a-SiO2 with 4.1 surface OH sites per nm², band of the Si-O stretch of OH bonded to Si (mixed with the bend of OH bonded to Si; motion of the slab's own bonds; the highest in wavenumber of 3 such; one mode per cell) at the reacting site after the step O-SiHCl2* + H2O → O-SiHCl(OH)* + HCl (earlier: SiHCl3 binds at O-H and loses Cl as HCl), 1.5 nm² cell by r2SCAN+rVV10 (remark: one small patch, and a learned potential made the glass; the product may have lower forms) → mean length of the stretching bonds 1.610 Å, Cartesian force constant between the bond's two atoms (along the bond) 29.2 eV/Å², share of the named motion in the band 39 %